Calculated properties

Ca2 Gd1 O6 Ru1 (C2/m), (111) face by HSE06, as a correction to r2SCAN+rVV10 (remark: about 1.1 eV less on a face of like energy) → ionization energy (HSE06) 6.10 eV, HSE06 electron affinity 3.72 eV
copper gallium oxide (Pna2_1), (100) face by HSE06, as a correction to r2SCAN+rVV10 → ionization energy (HSE06) 6.17 eV, electron affinity χ of the lowest-energy surface calculated with HSE06 4.76 eV
Gd1 O9 V3 (C2/c), (10-1) face by HSE06, as a correction to r2SCAN+rVV10 (remark: a learned potential puts a cut that couldn't be used 0.07 J/m² lower) → ionization energy (HSE06) 9.83 eV, electron affinity χ of the lowest-energy surface calculated with HSE06 5.59 eV
lithium gallium oxide (Pna2_1), (010) face by HSE06, as a correction to r2SCAN+rVV10 → ionization energy (HSE06) 7.95 eV, electron affinity χ of the lowest-energy surface calculated with HSE06 2.83 eV
Cd1 Hg2 S4 Zn1 (I-42m), (102) face by HSE06, as a correction to r2SCAN+rVV10 → ionization energy (HSE06) 6.37 eV, HSE06 electron affinity 4.96 eV
zircon-type YAsO4 (I41/amd), (100) surface by HSE06, as a correction to r2SCAN+rVV10 → ionization energy (HSE06) 9.04 eV, electron affinity χ of the lowest-energy surface calculated with HSE06 2.91 eV
Al1 Si1 Te1 (R-3m), (0001) face by HSE06, as a correction to r2SCAN+rVV10 → ionization energy (HSE06) 4.83 eV, electron affinity χ of the lowest-energy surface calculated with HSE06 3.33 eV
In2 Mo1 O6 (P321), (10-10) face by HSE06, as a correction to r2SCAN+rVV10 (remark: a learned potential puts a cut that couldn't be used 0.15 J/m² lower) → ionization energy (HSE06) 9.08 eV, electron affinity χ of the lowest-energy surface calculated with HSE06 5.69 eV
K2Sn2O3 (R-3m), (0001) surface by HSE06, as a correction to r2SCAN+rVV10 (remark: the crystal distorts in a learned potential) → ionization energy (HSE06) 2.68 eV, HSE06 electron affinity 1.13 eV
ordered ZnSe0.5S0.5 (P-4m2), (100) face by HSE06, as a correction to r2SCAN+rVV10 → ionization energy (HSE06) 6.41 eV, electron affinity χ of the lowest-energy surface calculated with HSE06 3.56 eV
Al2 Sr1 Te4 (I422), (100) face by HSE06, as a correction to r2SCAN+rVV10 → ionization energy (HSE06) 5.88 eV, electron affinity χ of the lowest-energy surface calculated with HSE06 3.82 eV
chalcopyrite copper gallium telluride (I-42d), (110) face by HSE06, as a correction to r2SCAN+rVV10 → ionization energy (HSE06) 5.11 eV, electron affinity χ of the lowest-energy surface calculated with HSE06 3.54 eV
AgIn3As2Te2 (P-4m2), (114) surface by HSE06, as a correction to r2SCAN+rVV10 → ionization energy (HSE06) 5.12 eV, HSE06 electron affinity 4.56 eV